Simulation summary

r2SCAN+rVV10 run on post-perovskite MgGeO3 (space group Cmcm), (001) surface, atoms: as cut (remark: from the mean of two faces 2.4 eV apart) finished: ionization energy (IE) calculated with a semilocal XC functional = 5.87 eV, semilocal EA = 2.19 eV
r2SCAN+rVV10 run on Ta₃Sb₅O₁₅ (space group Pnc2, no. 30), (010) face, atoms: as cut (remark: a learned potential puts a cut that couldn't be used 0.12 J/m² lower) finished: ionization energy (IE) calculated with a semilocal XC functional = 7.57 eV, semilocal EA = 5.30 eV
r2SCAN+rVV10 run on Dy₂Te₄SO₁₄ (space group P-1, no. 2), (100) face (remark: 4f levels left out) finished: ionization energy (IE) calculated with a semilocal XC functional = 7.99 eV, semilocal EA = 3.99 eV
r2SCAN+rVV10 run on GaZn₂O₂N (space group Cmc2₁, no. 36), (010) face, against: water finished: ionization energy (IE) calculated with a semilocal XC functional = 6.09 eV, semilocal EA = 4.69 eV
r2SCAN+rVV10 run on BaTe3 (space group P-421m), (110) surface finished: ionization energy (IE) calculated with a semilocal XC functional = 3.42 eV, semilocal EA = 2.32 eV
r2SCAN+rVV10 run on Zn₂CaAs₂ (space group P-3m1, no. 164), (11-20) face, atoms: as cut finished: ionization energy (IE) calculated with a semilocal XC functional = 3.94 eV, semilocal EA = 2.99 eV
r2SCAN+rVV10 run on Zn2SiTe4 (space group I-4), (001) surface (remark: about 0.5 eV more on a face of like energy) finished: ionization energy (IE) calculated with a semilocal XC functional = 5.02 eV, semilocal EA = 3.81 eV
r²SCAN run on γ-dicalcium silicate (space group Pnma, no. 62), (010) face, against: SiC (remark: about 0.4 eV more on a face of like energy) finished: ionization energy (IE) calculated with a semilocal XC functional = 5.19 eV, semilocal EA = 0.39 eV
r2SCAN+rVV10 run on ordered Mg₀.₂Hg₀.₈Te (space group I-4m2, no. 119), (100) face, against: water finished: ionization energy (IE) calculated with a semilocal XC functional = 5.11 eV, semilocal EA = 4.92 eV
r²SCAN run on Nb₂Ba₄O₉ (space group P321, no. 150), (01-11) face (remark: from the mean of two faces 0.5 eV apart) finished: ionization energy (IE) calculated with a semilocal XC functional = 5.20 eV, semilocal EA = 0.99 eV
r2SCAN+rVV10 run on Zn₂GeTe₄ (space group I-4, no. 82), (100) face finished: ionization energy (IE) calculated with a semilocal XC functional = 4.73 eV, semilocal EA = 4.26 eV
r2SCAN+rVV10 run on LaTlTe₄ (space group P4/nbm, no. 125), (001) face, atoms: as cut finished: ionization energy (IE) calculated with a semilocal XC functional = 3.46 eV, semilocal EA = 2.89 eV
r2SCAN+rVV10 run on W₂DyCsO₈ (space group Pccm, no. 49), (100) face (remark: the crystal distorts in a learned potential; 4f levels left out) finished: ionization energy (IE) calculated with a semilocal XC functional = 5.34 eV, semilocal EA = 0.68 eV
r2SCAN+rVV10 run on Zn₂HgTe₃ (space group Imm2, no. 44), (100) face finished: ionization energy (IE) calculated with a semilocal XC functional = 5.17 eV, semilocal EA = 4.14 eV
r2SCAN+rVV10 run on Cd2Sn2SbP3 (space group C2), (101) surface finished: ionization energy (IE) calculated with a semilocal XC functional = 5.15 eV, semilocal EA = 4.68 eV
r2SCAN+rVV10 run on BiTlO₃ (space group Pna2₁, no. 33), (100) face (remark: about 0.6 eV less on a face of like energy) finished: ionization energy (IE) calculated with a semilocal XC functional = 6.30 eV, semilocal EA = 4.63 eV